DFT results

Calculations on triclinic CaMg3Nb2N6 in No. 1 with PBEsol yield a directional harmonic mean hole mass ⟨1/mh*⟩⁻¹ of 0.661 m_0, a Voigt–Reuss–Hill shear modulus of 61.92 GPa, a modulus of elasticity (Hill average) of 162.3 GPa, a maximum zone-centre phonon frequency ω_max of the modelled cell of 795.5 cm-1, a ΔE_mix vs. C2/c Ca2NbN3 and C2/c Mg2NbN3 of 30.05 meV/atom and a Poisson's ratio from the Hill-averaged bulk and shear moduli of 0.310. Calculations on monoclinic Ba2SnPb3Te6 in No. 8 with PBEsol yield a directional harmonic mean hole mass ⟨1/mh*⟩⁻¹ of 0.267 m_0 and a ΔE_mix vs. P-3m1 BaPb2Te3 and P-3m1 BaSn2Te3 of 0.797 meV/atom. Calculations on orthorhombic Na3H2I in No. 71 with WC yield a directional harmonic mean hole mass ⟨1/mh*⟩⁻¹ of 1.291 m_0. With vdW-DF3-opt2, we obtain for monoclinic HfS2Cl2 in No. 12 a directional harmonic mean hole mass ⟨1/mh*⟩⁻¹ of 2.573 m_0. With r2SCAN, we obtain for orthorhombic ordered Cs0.5Rb0.5Na2As0.25P0.75 in No. 42 (remark: doubtful) a directional harmonic mean hole mass ⟨1/mh*⟩⁻¹ of 1.251 m_0. With PBEsol, we obtain for GaAl4N5 in Immm a directional harmonic mean hole mass ⟨1/mh*⟩⁻¹ of 0.670 m_0. Calculations on monoclinic Be3HgZn2Te6 in No. 8 with HSE06 yield a directional harmonic mean hole mass ⟨1/mh*⟩⁻¹ of 0.439 m_0. With HSE12s, we obtain for orthorhombic Pb2CdSSe2 in No. 44 (remark: doubtful) a directional harmonic mean hole mass ⟨1/mh*⟩⁻¹ of 0.301 m_0. With r2SCAN, we obtain for Sr-åkermanite (distrontium magnesium disilicate) (remark: doubtful) a directional harmonic mean hole mass ⟨1/mh*⟩⁻¹ of 3.431 m_0. With PBEsol, we obtain for PdTl2Br5Cl in I4mm (remark: doubtful: the gap is so narrow that the bands may be inverted) a directional harmonic mean hole mass ⟨1/mh*⟩⁻¹ of 0.985 m_0. With HLE16, we obtain for monoclinic SrGe2I6 in No. 12 (remark: doubtful) a directional harmonic mean hole mass ⟨1/mh*⟩⁻¹ of 1.890 m_0. Calculations on tetragonal ordered NbCoSi0.5Ge0.5 in No. 115 with OFR2 (remark: doubtful) yield a directional harmonic mean hole mass ⟨1/mh*⟩⁻¹ of 0.576 m_0. Calculations on triclinic rhenium ditelluride in No. 2 with rVV10 yield a directional harmonic mean hole mass ⟨1/mh*⟩⁻¹ of 0.602 m_0. With PBEsol+D3, we obtain for GaAlS3 in Cmc21 a directional harmonic mean hole mass ⟨1/mh*⟩⁻¹ of 1.241 m_0. Calculations on Cs2KRbTe4Se2 in Cm with LDA yield a directional harmonic mean hole mass ⟨1/mh*⟩⁻¹ of 1.654 m_0. Calculations on PbAt2 in P63mc with r²SCAN+rVV10 yield a directional harmonic mean hole mass ⟨1/mh*⟩⁻¹ of 0.546 m_0.